Calculated properties

In4HgSeTeS in P2/m, 3 + 3 superlattice
functional: DFT-r2SCAN
avg. distance from Te to its 6 NNs: 3.109 Å
avg. distance from S to its 6 NNs: 2.898 Å

Sb3TeS in P2/m, 1 + 1 superlattice
functional: DFT-r2SCAN
avg. distance from Te to its 6 NNs: 3.223 Å
avg. distance from S to its 6 NNs: 3.213 Å